At the r2SCAN level, the In$_3$S$_4$(110) surface in Cmmm, no. 65 shows a VBM depth below vacuum of 5.68 eV.